| compound | symmetry | functional | absorption of a small sphere in water (400 to 700 nm) [μm²/μm³] | absorption of a small sphere in water (700 to 1350 nm) [μm²/μm³] |
|---|---|---|---|---|
| Ti4ZnSnN2 | P-6m2 | DFT-r2SCAN | 16 | 5.1 |
| Pr2Al3Ge4 | Cmce | DFT-r2SCAN | 9.4 | 3.1 |
| V2NiRh3 | Cmmm | DFT-r2SCAN | 7.1 | 2.2 |
| Sc4Mg3Hf | P4/mmm | DFT-r2SCAN | 22 | 6.0 |
| TiNb6Rh2 | C2/m | DFT-r2SCAN | 11 | 2.8 |
| Mn3Zn | P4/mmm | DFT-r2SCAN | 19 | 7.9 |
| Y3ZrSb4 | Cmmm | r2SCAN+rVV10 | 13 | 6.3 |
| SrRhGa4Ge2 | P4/mmm | DFT-r2SCAN | 14 | 4.9 |
| Ca2Rh3Si | P63/mmc | DFT-r2SCAN | 18 | 4.9 |
| Sr2IrPd3Ge4 | P-4m2 | DFT-r2SCAN | 31 | 4.8 |
| CaPd5Ga2 | Immm | DFT-r2SCAN | 16 | 5.0 |
| Ag5Au | Amm2 | DFT-r2SCAN | 45 | 0.81 |